a-SiO2 with 4.1 surface OH sites per nm², band of the skeletal bend at CH bonded to two C and Hf (mixed with the skeletal bend at Hf bonded to five C, N and two O; bend of CH bonded to two C and Hf; 2 modes per cell) at the reacting site before the step O-H* + (O)2Hf(C5H5)(NMe2)* → (O)3Hf(C5H5)* + HNMe2 (earlier: HfCp(NMe2)3 binds at O-H and loses NMe2 as HNMe2, then the grafted group loses NMe2 as HNMe2 to another O-H), 1.5 nm² cell by rev-vdW-DF2 (remark: such values missed their lab check in r2SCAN+rVV10; one small patch, and a learned potential made the glass) -> intensity-weighted average harmonic wavenumber 833 cm-1
amorphous InGaZnO4 with 6.9 OH per nm², band of the O-H stretch of hydrogen-bonded OH bonded to two Zn (one mode per cell) at the reacting site before the step O-H* + O-AlCl2* → (O)2AlCl* + HCl (earlier: AlCl3 monomer binds at O-H and loses Cl as HCl), 1.2 nm² cell by rev-vdW-DF2 (remark: such values missed their lab check in r2SCAN+rVV10; one small patch, and a learned potential made the glass; other bonds also changed, which the equation doesn't show) -> ν̃_harm 3457 cm-1
(0001) face of beta-Si3N4 carrying 6.0 NH2 sites and 6.0 NH sites per nm², band of the Hf-N stretch of NH2 bonded to Hf (one mode per cell) at the reacting site before the step N-Hf(NH2)(NEtMe)2* + NH3 → N-Hf(NH2)2(NEtMe)* + HNEtMe (earlier: Hf(NEtMe)4 binds at N-H and loses NEtMe as HNEtMe, then NH3 replaces the grafted group's NEtMe with NH2, releasing HNEtMe), 1.5 nm² cell by PBEsol (remark: such values missed their lab check in r2SCAN+rVV10; less sure, as it couples to atoms that were held) -> ν̃_harm 520 cm-1
InP, silicon–vacancy defect pair (Si_In–V_P), charge +1, Cs symmetry, local vibrational mode: the 3rd highest of 5, in a phonon gap by RPBE at r2SCAN's lattice (remark: its lab check passed, but had no case like this) -> harmonic frequency calculated in the 64-atom host supercell with one k-point 192 cm-1
(10-10) face of AlN whose topmost Al atoms each carry one NH2 and whose topmost N atoms each carry one H, band of the bend of NH bonded to Al and Hf (mixed with the Al-N stretch of NH2 bonded to Al; the higher in wavenumber of 2 such; one mode per cell) at the reacting site after the step N-H* + N-Hf(NH2)3* → (N)2Hf(NH2)2* + NH3 (earlier: HfCl4 binds at N-H and loses Cl as HCl, then NH3 replaces the grafted group's Cl with NH2, releasing HCl (three times)), 0.9 nm² cell by r2SCAN+rVV10 (remark: the product may have lower forms) -> ν̃_harm 717 cm-1
polar orthorhombic HfO2 (space group Pca21), carbon–zirconium defect pair (C_O–Zr_Hf), charge +1, at a 4-fold site of O, C1 symmetry, local vibrational mode: the only one, mainly a stretch of O-C by RPBE at r2SCAN's lattice (remark: its lab check passed, but had no case like this) -> ν_harm 916 cm-1
otherwise hydrogen-terminated Si(110) surface, band of the umbrella of SnH3 bonded to Si (one mode per cell) at the reacting site after the step SnH4(g) → SnH3* + H* (at two bonded surface atoms (bare Si and bare Si)), 1.3 nm² cell by PBEsol (remark: the product may have lower forms) -> ν̃_harm 628 cm-1